DFT results

## trigonal Hg4S3Se (No. 156)
DFT-PBE results
bulk modulus: 47 GPa